First-principles data

optB88-vdW on rev-vdW-DF2 geometries gives an ordered monolayer of the phosphonic acid C6H2F5O3P (R-PO(OH)2 → RPO3H* + H*, R = pentafluorophenyl, H* on a surface anion) on clean AlN(10-10) (molecules packed at 2.59 per nm², 2 to a cell) (remark: this kind of calculation missed its lab check; such changes were mostly too negative; protons moved, so the layer isn't quite the equation's product) a Φ_coated − Φ_uncoated (step in E_vac at zero band bending) of 2.18 eV.

rev-vdW-DF2 predicts that an ordered monolayer of the thiol C6H6S (R-SH → RS* + H*, R = phenyl, H* on a surface anion) on uncoated rutile-phase TiO2(110) (molecules packed at 5.23 per nm², 2 to a cell) (remark: this kind of calculation missed its lab check; sensitive to the slab's thickness; such changes were mostly too negative; not every molecule is bonded to the surface; protons moved, so the layer isn't quite the equation's product) has a Φ_coated − Φ_uncoated (step in E_vac at zero band bending) of -0.62 eV.